First-principles data

At the rev-vdW-DF2 level, adsorbed CH2OH on Ir(211) (cyclopentadienyl precoverage 1.6 nm⁻²) (1.82 nm² cell) shows a shortest bond from adsorbate C to surface Ir of 2.07 Å, a shortest bond from adsorbate O to surface Ir of 2.25 Å, a C-H bond length within the adsorbate of 1.10 Å, a C-O bond length within the adsorbate of 1.48 Å and a O-H bond length within the adsorbate of 0.99 Å.